With transition-state theory on r2SCAN+rVV10, we obtain for the reaction Hf(NEtMe)4 → Hf(NEtMe)3* + NEtMe* (Hf(NEtMe)4 = tetrakis(ethylmethylamido)hafnium) on amorphous HfO2 with 6.7 OH per nm² (1.19 nm² cell, gas at 10 Pa) (remark: this method missed its lab check on sticking probabilities; crowded by its periodic images; includes a rearrangement of the surface; one patch of a glass that a learned potential made; the product can fall back, so it assumes a further step that takes 1 s; with estimated vibrations) a log10 of the net rate per site in s⁻¹, ignoring competing reactions (150 °C) of -14.3, a log10 of the net rate per site in s⁻¹, ignoring competing reactions (250 °C) of -11.8, a log10 of the net rate per site in s⁻¹, ignoring competing reactions (350 °C) of -12.4 and a log10 of the net rate per site in s⁻¹, ignoring competing reactions (450 °C) of -13.5. Calculations on bis(ethylcyclopentadienyl)ruthenium adsorbed on a full inhibitor layer of acetone (bound by acetone → C3H5O* + ½ H2; 3.4 per nm²), less one molecule per cell, on bare TiN(100) (1.78 nm² cell) with rev-vdW-DF2//r2SCAN+rVV10 (remark: not checked against measurements) yield a molecular adsorption energy (negative if bound) of -0.99 eV. With transition-state theory on rev-vdW-DF2//r2SCAN+rVV10, we obtain for the reaction Hf(NMe2)4 → C8H23HfN4* + H* (by C-H scission; Hf(NMe2)4 = tetrakis(dimethylamido)hafnium) at a full inhibitor layer of tris(dimethylamino)(methyl)silane (bound by SiMe(NMe2)3 → SiC5H15N2* + C2H6N*; 1.3 per nm²) on W (110), bare (1.48 nm² cell, gas at 10 Pa) (remark: not checked against measurements; a product has no bond to the surface, and might desorb; an unconfirmed saddle; the inhibitors move aside, over an unknown barrier; with estimated vibrations) a log10 of the reverse rate constant in s⁻¹ (250 °C) of 5.5. Calculations on an inhibitor layer of phenylphosphonic acid (bound by PhPO3H2 + OH* → PC6H6O3* + H2O) on methylated amorphous SiO2 (a model of SiOCH), with 2.8 Si-CH3 and 1.4 OH per nm² (1.45 nm² cell) with ωB97M-V//r2SCAN+rVV10 (remark: r2SCAN+rVV10 missed its lab check on layers' densities and losses; another form might fill its gaps; one patch of a glass that a learned potential made; the slab may have a lower form) yield a saturation coverage (until sites run out or further molecules gain over 0.5 eV less than the first) of 0.7 molecules per nm². With optB88-vdW//r2SCAN+rVV10, we obtain for the reaction Ta(NtBu)(NMe2)3 → Ta(NtBu)(NMe2)2* + NMe2* (Ta(NtBu)(NMe2)3 = (tert-butylimido)tris(dimethylamido)tantalum) at a full inhibitor layer of (dimethylamino)trimethylsilane (bound by SiMe3(NMe2) → SiC5H14N* + ½ H2; 1.9 per nm²) on Ru (0001), bare (1.57 nm² cell) (remark: not checked against measurements; from a constrained structure, not a true saddle; the inhibitors move aside, over an unknown barrier) an activation barrier (from the adsorbed state) of 2.36 eV. With HSE06-D3(BJ)//r2SCAN+rVV10, we obtain for MoCl5 adsorbed on a full inhibitor layer of butanal (bound by butanal + H* → C4H9O*; 3.0 per nm²), less one molecule per cell, on hydroxylated m-ZrO₂(1̄11), bridging OH coverage 4.5 nm⁻² (1.33 nm² cell) (remark: not checked against measurements) a molecular adsorption energy (negative if bound) of -1.86 eV. Calculations on the reaction MoCl3(μ-O)* + H2 → MoHCl2(μ-O)* + HCl on Si(100)-(2×1), with one H on each dimer atom, carrying the product of MoOCl4 → MoOCl3* + Cl* (opening one of the surface's Si-Si bonds) (1.18 nm² cell, gas at 10 Pa) with transition-state theory on r2SCAN+rVV10 (remark: not checked against measurements; other bonds change too; the precursor's own reaction is doubtful) yield a Arrhenius activation energy of desorption of the gaseous product (250 °C) of 0.25 eV, a log10 of the prefactor of desorption of the gaseous product in s⁻¹ (250 °C) of 14.6 and a log10 of the rate constant of desorption of the gaseous product in s⁻¹ (250 °C) of 12.2. Calculations on butanal adsorbed on bare cubic TaN(100), distorted (1.54 nm² cell) with rev-vdW-DF2//r2SCAN+rVV10 (remark: not checked against measurements; a bond of the adsorbed molecule is much longer than in the gas; its electronic state is in doubt; the ideal slab's distortion is peculiar to this cell) yield a molecular adsorption energy (negative if bound) of -2.28 eV. With r2SCAN+rVV10, we obtain for tricarbonyl(2,3-dimethylbutadiene)ruthenium adsorbed on bare amorphous Al2O3 (1.11 nm² cell) (remark: one patch of a glass that a learned potential made) a change in the cell's dipole moment on adsorption (positive if its positive end points outward) of 0.76 e Å, a zero-point correction to the adsorption energy of 0.04 eV and a harmonic entropy of adsorption (250 °C, 1 bar) of -219 J/(mol K). With optB88-vdW//r2SCAN+rVV10, we obtain for the reaction MoO2Cl2 → MoOCl2* + O* at a full inhibitor layer of 1-octanethiol (bound by OctSH → C8H17S* + ½ H2; 5.9 per nm²), less one molecule per cell, on Mo (110), bare (1.54 nm² cell) (remark: not checked against measurements; its electronic state is in doubt; the inhibitors move aside, over an unknown barrier; the reference layer relaxed to a lower form; the top may be a constrained point on the way into the layer) a transition-state energy (relative to the separated reactants) of -0.27 eV and a shift of the transition-state energy by the inhibitor (inhibited less uninhibited surface, each at its best site) of 4.36 eV. Calculations on the initial uptake of HfCl4 with no inhibitor on Ge(100)-(2×1):H with one H per dimer atom versus amorphous SiO₂ with 4.1 OH nm⁻² (precursor at 10 Pa) with transition-state theory on HSE06-D3(BJ)//r2SCAN+rVV10 (no better than guessing on published processes) (remark: r2SCAN+rVV10 missed its lab check on sticking probabilities; first steps on ideal surfaces, not a film's selectivity; one patch of a glass that a learned potential made; the slab has a lower form; this approach missed its lab check on selectivity) yield a log10 of the uptake rate on H-terminated Ge over that on SiO2 (350 °C) of -9.3. Calculations on H2O adsorbed on a full inhibitor layer of aniline (bound by aniline + OH* → C6H6N* + H2O; 3.8 per nm²) on disordered RuO₂ on Ru(0001) with an OH density of 3.8 nm⁻² (ruthenium native-oxide model) (1.57 nm² cell) with r2SCAN+rVV10 (remark: its electronic state is in doubt; one patch of a glass that a learned potential made) yield a change in the cell's dipole moment on adsorption (positive if its positive end points outward) of -0.06 e Å, a change in work function on adsorption of 0.06 eV, a zero-point correction to the adsorption energy of 0.11 eV and a harmonic entropy of adsorption (250 °C, 1 bar) of -164 J/(mol K). Calculations on the reaction BuPO3H2* → BuPO3H2 at a full inhibitor layer of butylphosphonic acid (bound by BuPO3H2 + OH* → PC4H10O3* + H2O; 3.4 per nm²) on amorphous MoO3 with 4.1 OH per nm² (a model of molybdenum's native oxide) (1.46 nm² cell) with optB88-vdW//r2SCAN+rVV10 (remark: r2SCAN+rVV10 missed its lab check on layers' densities and losses; one patch of a glass that a learned potential made) yield a reaction energy (to the separated products) of 2.41 eV. Calculations on the reaction Ru(tmm)(CO)3 → C7H5O3Ru* + H* (by C-H scission; Ru(tmm)(CO)3 = tricarbonyl(trimethylenemethane)ruthenium) on Cu (111), bare (0.88 nm² cell) with r2SCAN+rVV10 (remark: this method missed its lab check on barriers; a lower, reacted state exists) yield an activation barrier (from the adsorbed state) of 0.69 eV. With r2SCAN+rVV10, we obtain for the reaction SiMe3(NMe2) → SiMe3* + NMe2* (SiMe3(NMe2) = (dimethylamino)trimethylsilane) on wurtzite-phase ZnO(0001) hydroxylated to a coverage of 5.6 bridge-bonded OH per nm² (1.08 nm² cell) (remark: this method missed its lab check on barriers; a lower path may exist; an unconfirmed saddle; includes a rearrangement of the surface; the polar slab has an unscreened field; the saddle may be that of another motion) an activation barrier (from the adsorbed state) of 0.71 eV. With transition-state theory on rev-vdW-DF2//r2SCAN+rVV10, we obtain for H2 adsorbed on β-Si3N4(0001) with 6.0 OH and 6.0 NH per nm², carrying the product of O-H* + Mo(C6H6)2 → O-Mo(C6H6)(C6H6·H)* (1.50 nm² cell) (remark: not checked against measurements; the slab has a lower form) a log10 of the rate constant of molecular desorption in s⁻¹ (150 °C) of 12.9, a log10 of the rate constant of molecular desorption in s⁻¹ (250 °C) of 12.9, a log10 of the rate constant of molecular desorption in s⁻¹ (350 °C) of 12.9 and a log10 of the rate constant of molecular desorption in s⁻¹ (450 °C) of 12.8.